Formula	Space group	Functional	Formation energy [eV per atom]
Sc3Ru2Au	P-3m1	r²SCAN	-0.71
garnet-type Sr3Sc2Ge3O12	-	HSE	-2.76